Computed values

formula & case & theory & remark & ⁹¹Zr Fermi contact term A_iso [MHz] \\
\hline
m-zirconium(IV) oxide & complex of the oxygen vacancy and a niobium dopant on a zirconium site, charge -1, spin 1, on the O site with 4 Zr at a mean 2.21 Å, about C1 symmetry, nucleus: Zr with 6 O at 2.01 to 2.32 Å, 3.3 Å from the atom with the most spin & r2SCAN on HSE06 geometries & hardly checked against measurements for such a metal; the isotropic part is numerically unsure by about 3 MHz; the isotropic part lacks core polarization; in a test radical the isotropic part was over 25% off the all-electron value & 7.53 \\